Computed values

- bare Cu(111) vs. a-SiO2 (4.1 OH/nm²), initial uptake of tetrakis(dimethylamido)hafnium after the inhibitor methanesulfonic acid (100 Pa; a full layer wherever it stays), precursor pressure at the surface 10 Pa: transition-state theory on r2SCAN+rVV10 (no better than guessing on published processes) (remark: this method missed its lab check on sticking probabilities; first steps on ideal surfaces, not a film's selectivity; one patch of a glass that a learned potential made; the limits are for a further step that takes 1 s or no time; the slab has a lower form; this approach missed its lab check on selectivity; uptake on Cu(111) is rough; uptake on SiO2 is rough) lower limit of log10 of the uptake rate on Cu(111) over that on SiO2 (150 °C) -7.4, lower limit of log10 of the uptake rate on Cu(111) over that on SiO2 (250 °C) -6.0, upper limit of log10 of the uptake rate on Cu(111) over that on SiO2 (150 °C) 10.4, upper limit of log10 of the uptake rate on Cu(111) over that on SiO2 (250 °C) 8.4